With r2SCAN+rVV10 with HSE06 band edges, we obtain for Pt(100)/Na$_4$OI$_2$(001), lattice match 2 (remark: this method failed a lab check: a barrier's change between two metals on one substrate) a φ$_{Bn}$ of 1.64 eV and a φ$_{Bp}$ of 2.09 eV.